Calculated properties

Q: What does r2SCAN give for orthorhombic Zr4Zn6Al3Sn3 (Fmmm, no. 69)?
A: The average distance between Sn and its 12 nearest neighbours is 2.949 Å.

Q: What does r2SCAN give for monoclinic Ca2Pd2SnGe3 (Cm, no. 8)?
A: The average distance between Sn and its 12 nearest neighbours is 3.121 Å and the average distance between Ge and its 12 nearest neighbours is 3.071 Å.

Task: estimate the PBEsol result for triclinic Au2Ag8InSn (P-1, no. 2).
Answer: average distance between Sn and its 12 nearest neighbours 2.929 Å

Task: estimate the PBEsol result for Ag21AlSn2 (Immm).
Answer: average distance between Sn and its 12 nearest neighbours 2.912 Å

Task: estimate the r2SCAN result for orthorhombic Nb8Sn3AuC4 (Imm2, no. 44).
Answer: average distance between Sn and its 12 nearest neighbours 3.101 Å